DFT results

According to BEEF-vdW on rev-vdW-DF2 geometries, an ordered monolayer of the carboxylic acid C19H38O2 (R-COOH → RCOO* + H*, R = octadecyl, H* on a surface anion) on hexagonal La₂O₃, clean (0001) surface (3.74 molecules per nm², 2 per cell) (remark: this kind of calculation missed its lab check; such changes were mostly too negative; includes a rearrangement of the surface) has a work function change upon coating (vacuum level shift, no band bending) of -0.86 eV.